Calculations on Fe substituting for Cu (site 2 of 2) in V₂Cu₃O₈ (space group No. 14) (sublattice concentration 1/6) with r2SCAN meta-GGA (remark: not the ground state) yield an a-axis length of 6.277 Å, a unit cell dimension b of 7.959 Å, a lattice parameter c of 6.417 Å, an average of the 4 shortest interatomic distances from the doping site of 1.941 Å and a ΔV/V (per-atom volumes) of 0.415 %. With HSE06 hybrid DFT, we obtain for In substituting for Cd (site 3 of 3) in Cd₃MgTe₄ (space group No. 6) (sublattice concentration 1/12) a calculated width of the largest electronic gap close to EF of 1.218 eV and a largest on-site spin moment of 0.160 μ_B. Calculations on KAsSeO₆ (space group No. 149) with DFT (PBEsol) yield an E_form of -1.22 eV per atom. With r2SCAN+rVV10, we obtain for the NiPdCo(100) surface (space group No. 12) (15.9 Å thick film) a net magnetic moment μ of 1.04 Bohr magnetons per atom.